First-principles data

Compound	Case	Functional	Minimum bond distance r_min(Ir–Ir) [Å]	Longest Ir-Ir bond distance [Å]	Ir(surface)-C(adsorbate) bond distance [Å]
clean (111) surface of iridium	surface Ir atom (bonded to 9 Ir, and to C of the adsorbate; 0.1 Å above the adsorbate-free surface's top heavy atom; one of 2 alike) beside intact adsorbed CpH, surface coverage 0.98 nm⁻²	r2SCAN+rVV10	2.69	2.79	2.13